Within ωB97X-D3(BJ), the transition state for the gas-phase ligand-exchange reaction SiCl(CH3)3 + GeH4 → SiH(CH3)3 + GeH3Cl (on the singlet potential energy surface) is found to have a length of the forming Ge–Cl bond of 2.63 Å and a BO_Mayer(Ge–Cl) of the forming bond of 0.41.

the GeClF3 + HF → GeF4 + HCl TS (protolysis, gas phase) (on the singlet potential energy surface) was studied in ωB97X-D3(BJ), where its distance between the Ge and Cl atoms of the bond being broken equals 2.38 Å, its MBO(Ge–Cl) for the breaking bond equals 0.65, its distance between the H and F atoms of the bond being broken equals 1.15 Å, its MBO(H–F) for the breaking bond equals 0.46, its length of the forming Ge–F bond equals 1.91 Å and its BO_Mayer(Ge–F) of the forming bond equals 0.58.